Simulation summary

α-cristobalite SiO2(101) with 4.9 single silanols per nm², band of the twist of SiH2 bonded to I and O (mixed with the rock of SiH2 bonded to I and O; one mode per cell) at the reacting site after the step O-H* + SiH2I2 → O-SiH2I* + HI, 1.6 nm² cell
functional: PBEsol
remark: not checked against measurements; the product may have lower forms; rough, from few k-points
IR intensity per cell summed over both in-plane directions: 9.7 km/mol

otherwise bare Si(001)-2×1, band of the bend of SiH bonded to three Si (2 modes per cell) at the reacting site before the step Cl* + H* → HCl(g) (at the two atoms of one dimer (Si-Cl and Si-H)), 2.4 nm² per periodic cell
functional: r2SCAN+rVV10
remark: not checked against measurements; this method's intensities are noisy on Si and Ge, and weak ones by twofold or more
out-of-plane IR intensity per cell: 0.4 km/mol